First-principles data

According to ωB97M-V//ωB97X-D3(BJ), the gas-phase ion-pair formation e⁻ + GeMe3(CF3) → GeMe3⁺ + CF3⁻ + e⁻ (remark: not checked against measurements) has a thermochemical onset at 0 K of 8.01 eV.
At the PBE0-D3(BJ)//ωB97X-D3(BJ) level, the reaction AlCl₂(OH₂)(g) + e⁻ → AlCl(OH₂)⁺(g) + Cl⁻(g) + e⁻ (remark: not checked against measurements) shows a thermochemical onset at 0 K of 7.57 eV.
According to r²SCAN-D4//ωB97X-D3(BJ), the gas-phase ion-pair formation e⁻ + Se(vinyl)Cl → Se(vinyl)⁺ (rearranged) + Cl⁻ + e⁻ (remark: not checked against measurements; a ground state's spin is unsure) has a thermochemical onset at 0 K of 7.46 eV.
At the CCSD(T)//ωB97X-D3(BJ) level, the reaction SnCl₂(CO)(g) + e⁻ → SnCl(CO)⁺(g) + Cl⁻(g) + e⁻ (remark: not checked against measurements) shows a thermochemical onset at 0 K of 7.24 eV.